First-principles data

[r²SCAN] an O vacancy holding one H in amorphous Ga2O3, charge 0, with H bonded to Ga at 1.59 Å, Ga at 2.12 Å, Ga at 2.14 Å, and 2.49 Å from the nearest O (remark: a learned potential made the glass): QB(H) = -0.48 e
[r²SCAN] H_i in amorphous InGaZnO4 with a low mass density of 4.75 g/cm³, charge 0, with H bonded to Zn at 1.68 Å, Ga at 1.95 Å, and 2.62 Å from the nearest O (remark: a learned potential made the glass): QB(H) = -0.29 e